First-principles data

1. Zn4Se2STe (space group Pm), -1.5% biaxial strain in the (010) plane: PBE+D4 mean electron mass 0.12 electron masses
2. Al3As2Sb (space group P3m1), -0.75% uniaxial strain along [0001]: PBE+D3 calculated smallest direct gap 0.767 eV
3. SnPtS4 (space group P2/m), +2% biaxial strain in the (100) plane: LDA (remark: doubtful: it includes the strain energy of another functional's geometry) energy relative to the unstrained cell 13.45 meV/atom
4. CdSnO2 (space group P4mm): LDA (remark: doubtful: it includes the strain energy of another functional's geometry) energy of formation -1.17 eV per atom
5. Hf3Zr3AlGe (space group R-3): SevenNet-l3i5 (machine-learned potential) (remark: without LO-TO splitting) top optical phonon 254 cm⁻¹
6. InGa3Se3S (space group P3m1), +2% biaxial strain in the (0001) plane, other dimensions held: HSE06@PBE calculated band gap 1.05 eV
7. IrO2, sheet: optB88-vdW density of states within about 0.2 eV of the Fermi level 0.868 states/eV per atom, mean in-plane Young's modulus of the sheet 131.6 N/m
8. Mn2P2S3Se3 (space group Cm), -1.5% biaxial strain in the (001) plane: PBE0 (remark: doubtful: the step to a band edge, which was taken from another method's bands, may not hold here) calculated band gap 2.99 eV
9. potassium niobate (KNbO3) (space group P4mm), +1.6% uniaxial strain along [100]: HSE06 calculated band gap 2.85 eV
10. PbSiC2 (space group P3m1), -0.5% biaxial strain in the (10-10) plane: PBE volume 14.2 Å³ per atom
11. Ag2PbGeTe4 (space group Ama2), -1.6% biaxial strain in the (001) plane: HSE06@PBE calculated smallest direct gap 0.970 eV
12. ZrTa2NbN4 (space group Cmmm): WC (remark: doubtful: it includes the strain energy of another functional's geometry) energy of formation -1.51 eV per atom
13. CsSrF3 (space group R-3c): PBE calculated band gap 6.61 eV
14. BaHgO2 (space group R-3m), +0.8% uniaxial strain along [1-100]: LDA energy relative to the unstrained cell 0.162 meV/atom, uniaxial stress, positive in tension 0.305 GPa
15. Cr2Fe2C (space group P4/mmm), -2% uniaxial strain along [001]: PBE (remark: doubtful: the average over energy may be far from the value at the Fermi level itself, and can even change the other way) density of states within about 0.2 eV of the Fermi level 0.915 states/eV per atom
16. β-silicon nitride: PBE+D3(BJ) hole mass (harmonic mean over directions) 0.989 m_e
17. WMo3O12 (space group Pm), -1.5% biaxial strain in the (001) plane: rev-vdW-DF2 longest distance from W to its first shell of neighbours 2.008 Å, strain normal to the (001) plane 2.529 %
18. Sn5Si3 (space group P3m1), at 2 GPa: PBE volume 28.7 Å³ per atom
19. Ag2MnF4 (space group Fmmm): PBEsol density 5.690 g/cm³, mean distance to the nearest neighbour 2.075 Å, lattice constant a 5.968 Å, lattice constant b 5.977 Å, lattice constant c 11.35 Å, mean distance from the Ag site to its 9 nearest neighbours 2.738 Å
20. CaNaO2 (space group P4/mmm): PBEsol lattice constant a 3.363 Å, lattice constant c 4.716 Å, density 2.959 g/cm³, mean distance to the nearest neighbour 2.358 Å
21. SnSiS2Se2 (space group C2), +4.5% biaxial strain in the (001) plane: CHGNet 0.3.0 (machine-learned potential) volume 28.8 Å³ per atom
22. Ti4Ge3C (space group P-43m): PET-MAD-S 1.6 (machine-learned potential) volume 21.0 Å³ per atom
23. TiSi2C3 (space group I-4m2), -1% biaxial strain in the (001) plane: PBE (remark: doubtful) mean electronic relative permittivity 10.81
24. Ga6InN7 (space group R-3m): PBEsol density 7.595 g/cm³, mean distance to the nearest neighbour 2.132 Å, lattice constant a 3.029 Å, lattice constant c 52.10 Å, mean distance from the Ga site to its 6 nearest neighbours 2.125 Å